DFT results

[optB88-vdW//r2SCAN+rVV10] amorphous SiO2 with 4.1×10¹⁴ OH/cm², reaction [C2H3O2]* + RuCp2 → C5H5* + [C2H3O2]Ru(C5H5) (RuCp2 = bis(cyclopentadienyl)ruthenium) at a full inhibitor layer of acetic acid (bound by AcOH + OH* → C2H3O2* + H2O; 3.4 per nm²), less one molecule per cell,, in-plane cell area 1.45 nm² (remark: not checked against measurements; one patch of a glass that a learned potential made; the slab has a lower form): reaction energy (from the separated reactants to the adsorbed products) = 0.91 eV, reaction energy (from the separated reactants to the separated products) = 2.66 eV
[HSE06 (partly with r2SCAN force constants) + T-matrix and Boltzmann transport] zinc-blende GaAs [F-43m, no. 216], Li substitutional on Ga, charge state -2, free-carrier scattering neglected, defect concentration 1 × 10²⁰ cm⁻³, T = 300 K, RTA (remark: the same calculation in r2SCAN missed its lab check on dopants that give free carriers; the defect's scattering is probably a little low; the change in the bonds probably reaches beyond the atoms calculated; from a small supercell, whose images affect the defect strongly): phonon frequency (below which 50% of the heat is carried) = 1.4 THz, phonon mean free path (below which 50% of the heat is carried) = 230 nm
[r2SCAN+rVV10] organosilica glass (SiCOH) with equimolar CH3 and Si (model composition Si22C22O33H66), reaction Si-CH3 + H2O → Si-OH + CH4 of one molecule with one Si-CH3 bond, molecule in place ahead of cleavage of one typical 1.84 Å bond, between the attacked Si center with 3 O and 1 C ligands and a leaving C connected to 3 H and 1 Si at 111, 111 and 111 degrees to that bond (remark: the glass is a bond-switching model): Bader charge of the attacked Si = 3.16 e, Bader charge of the leaving C = -0.81 e, Bader charge of the molecule's O = -1.27 e, Bader charge of the transferred H = 0.62 e
[HSE06] O vacancy holding two H in amorphous In-Ga-Zn oxide (In:Ga:Zn = 1:1:2) (remark: a learned potential made the glass; not checked against measurements): standard deviation over sites of the reaction energy per H of filling the vacancy from H2 gas (charge 0 when empty and 0 when filled, Fermi level at the conduction band minimum) = 0.18 eV, standard deviation over sites of the reaction energy per H of filling the vacancy from H2 gas (charge +2 when empty and 0 when filled, Fermi level at the conduction band minimum) = 0.25 eV